{"compound": "near-interface Ga dangling bond (three N neighbours) with an extra F, Si3N4 on GaN(1-100)", "system": "0.6 Å deep in GaN, measured from interface 1", "method": "DFT (r2SCAN)", "remark": "one site in one model; shallow levels aren't counted; a lower structure may be missing; the passivant also bonds to other atoms; the carrier is trapped on other atoms nearby", "stable charge with the Fermi level at the VBM of GaN [e]": 1, "stable charge with the Fermi level at the CBM of GaN [e]": 0.00}
{"compound": "interstitial H near the interface of pseudomorphic Al0.5Ga0.5N on GaN(0001)", "system": "6.3 Å into the Al0.5Ga0.5N from interface 1, the Ga face, (0001), of GaN against Al0.5Ga0.5N, bonded to 1 Ga + 1 N at charge +1, bonded to 2 Al + 1 Ga at charge -1", "method": "DFT (r2SCAN)", "remark": "one site in one model; shallow levels aren't counted; its depth differs with its charge", "stable charge with the Fermi level at the VBM of GaN [e]": 1, "stable charge with the Fermi level at the CBM of GaN [e]": -1}
{"compound": "(V_O + H) near the interface of GaN(0001) with overlying HfO2", "system": "a-HfO2/GaN(0001) Ga-face, interface 1, 0.8 Å into the a-HfO2", "method": "hybrid DFT (HSE06)", "remark": "one site in one model; shallow levels aren't counted; the passivant doesn't stay bonded at the defect; includes a wider rearrangement of the stack", "stable charge with the Fermi level at the VBM of GaN [e]": 3, "stable charge with the Fermi level at the CBM of GaN [e]": 1}
{"compound": "Fe on Ga's site near the interface of Al2O3 on GaN(0001)", "system": "3.4 Å into the GaN from interface 1, the Ga face, (0001), of GaN against Al2O3", "method": "HISS", "remark": "one site in one model; shallow levels aren't counted", "stable charge with the Fermi level at the VBM of GaN [e]": 0.00, "stable charge with the Fermi level at the CBM of GaN [e]": -1}
{"compound": "Ga dangling bond with three N back-bonds and added NH2 near the SiO2 interface on the polar faces of GaN", "system": "d = 0.7 Å into GaN, interface 1: Ga-polar GaN(0001)/SiO2", "method": "hybrid DFT (HSE06)", "remark": "one site in one model; shallow levels aren't counted; a lower structure may be missing; the passivant also bonds to other atoms; its depth differs with its charge", "stable charge with the Fermi level at the VBM of GaN [e]": 2, "stable charge with the Fermi level at the CBM of GaN [e]": 0.00}
{"compound": "an O vacancy near the interface of Al2SiO5 on GaN(0001)", "system": "1.5 Å into the amorphous Al2SiO5 from interface 2, the N face, (000-1), of GaN against Al2SiO5, at a site bonded to 2 Al + 1 Si", "method": "TASK", "remark": "one site in one model; shallow levels aren't counted; the defect moves or rebonds away from this site; its rebonding leaves an atom further out short of a bond; a lower structure may be missing", "stable charge with the Fermi level at the VBM of GaN [e]": 2, "stable charge with the Fermi level at the CBM of GaN [e]": 0.00}